Computed values

At the DD-r2SCANH level, SrGeP2O8 (C2/m) shows a theoretical VBM–CBM gap of 8.55 eV.
At the DD-r2SCANH level, Ca2LaTaO6 (R-3) shows a theoretical VBM–CBM gap of 6.20 eV.
At the MVS level, tetragonal ZnPb₂Ge₂O₇ (P4̄2₁m) shows a theoretical VBM–CBM gap of 2.63 eV.
According to HSE06, trigonal Ru₂Ni₄CoGe₄ (P3m1) has a theoretical VBM–CBM gap of 0.00 eV.